Q: What does HSE06 give for the (11-20) surface plane of rhombohedral Cd2In2O5 (#160) (slab thickness = 5.3 Å)?
A: The electron affinity is 4.31 eV.

Q: What does r2SCAN give for the (100) surface plane of orthorhombic CsBi2F7 (#65) (slab thickness = 10.9 Å)?
A: The electron affinity is 2.73 eV.

Task: estimate the HSE03+SOC result for the (100) surface plane of monoclinic Na3Tl2Br5 (#12) (slab thickness = 6.3 Å).
Answer: electron affinity 3.08 eV

Q: What does r2SCAN give for the (010) surface of Cd3Zn2Se2Te3 (Imm2) (8.7 Å film)?
A: The electron affinity is 3.82 eV.

Task: estimate the PBEsol result for the (010) surface plane of orthorhombic ordered Cd0.2Zn0.8Se0.8Te0.2 (#44) (slab thickness = 8.2 Å).
Answer: electron affinity 3.91 eV

Q: What does PBEsol give for the (010) surface of monoclinic Cu2SiS3 (Cc) (16.6 Å film)?
A: The electron affinity is 4.59 eV.

Task: estimate the PBEsol result for the (100) surface plane of monoclinic CuIrS2 (#12) (slab thickness = 17.5 Å).
Answer: electron affinity 3.69 eV

Q: What does HSE06 give for a (11-20) thin film of BeZnS2 (~7 Å slab cut parallel to {110} of the cubic parent structure, with O occupying the outermost S sites)?
A: The electron affinity is 2.81 eV.

Q: What does HSEsol give for a 2D sheet of monoclinic SnH2F2 (#4) (N = 2 layers)?
A: The electron affinity is 1.62 eV.

Task: estimate the PBEsol result for the (11-20) surface plane of trigonal BaCa2Br6 (#162) (slab thickness = 11.0 Å).
Answer: electron affinity 2.57 eV

Task: estimate the r2SCAN+D3(BJ)-ATM result for the (11-20) surface of MgCd3S2Se2 (R3m) (6.3 Å film).
Answer: electron affinity 3.76 eV

Task: estimate the r2SCAN result for the (010) surface of Ga4N3As (Cm) (5.0 Å film).
Answer: electron affinity 4.28 eV

Q: What does TASK give for the (010) surface plane of monoclinic InAuZrTe3 (#11) (slab thickness = 8.1 Å)?
A: The electron affinity is 4.05 eV.

Task: estimate the HISS result for the (11-20) surface plane of rhombohedral ordered In0.2Al0.8As0.8Sb0.2 (#160) (slab thickness = 4.1 Å).
Answer: electron affinity 3.48 eV

Task: estimate the HISS result for a sheet of HfSnSSe3 (remark: doubtful).
Answer: electron affinity 5.29 eV

Task: estimate the HSE06 result for the (010) surface of CdHg2S2Se (Cmc21) (7.3 Å film).
Answer: electron affinity 4.37 eV

Q: What does HSE06 give for the (11-20) surface plane of hexagonal KCrO2 (#194) (slab thickness = 7.6 Å) (remark: not the ground state)?
A: The electron affinity is 0.80 eV.

Task: estimate the HSE06 result for the (11-20) surface of RbCoBiCl6 (P312) (13.4 Å film).
Answer: electron affinity 3.43 eV

Q: What does r2SCAN give for the (010) surface plane of orthorhombic Pb3TeO4I2 (#38) (slab thickness = 11.4 Å)?
A: The electron affinity is 4.23 eV.

Task: estimate the r2SCAN result for the (010) surface plane of wolframite-type GaNbO4 (slab thickness = 11.1 Å).
Answer: electron affinity 4.53 eV

Task: estimate the HSE06 result for the (010) surface plane of orthorhombic Ag2GeTe3 (#36) (slab thickness = 3.8 Å).
Answer: electron affinity 3.68 eV

Task: estimate the HSE06 result for the (100) surface plane of monoclinic InGa3Al2N6 (#5) (slab thickness = 9.6 Å).
Answer: electron affinity 3.72 eV

Q: What does HSE06 give for a 2D sheet of ReOF2 (remark: doubtful: the k-points may have missed a band edge, or a crossing of bands)?
A: The electron affinity is 7.34 eV.

Q: What does N12-SX give for a (11-20) thin film of ScTlGeCl6 (thickness ≈ 10 Å, indices referred to the ordered cell, F substituted for the outermost Cl)?
A: The electron affinity is 2.71 eV.